Calculated properties

When gaseous IrCp(SMe2) (name: (cyclopentadienyl)(dimethyl sulfide)iridium) is calculated with binary-encounter-Bethe (BEB) theory on G0W0 levels//ωB97X-D3(BJ) (remark: not checked against measurements; a ground state's spin is unsure), the peak total electron-impact ionisation cross-section is 33.4 Å² and the peak position of the electron-impact ionization cross section is 66 eV.
We ran HISS on Cr incorporated on the Zn sublattice (Cr_Zn) in zinc blende ZnSe (spin-polarized, total moment 3 μB at charge state +1 and 4 μB at charge state 0) (remark: such values missed their lab check) and found that its emission linewidth at 0 K for electron capture by the +1 charge state is 0.21 eV.
We ran DFT (PBEsol) on the band of the symmetric C-H stretch of CH3 bonded to O (2 modes per cell) at the reacting site after the step N-H* + SiPh(OMe)3 → N-SiPh(OMe)2* + MeOH on β-Si3N4(0001) with 6.0 NH2 and 6.0 NH per nm² (1.5 nm² cell) (remark: not checked against measurements; the product may have lower forms) and found that its IIR per cell (E ⊥ surface) is 31 km/mol.
When the reaction CuI* + Al* → AlI* + Cu* on Al/Cu-terminated θ-CuAl2(101) is calculated with rev-vdW-DF2 (remark: this method puts whole depositions too far uphill), the ΔE_rxn (species adsorbed separately) is 0.10 eV.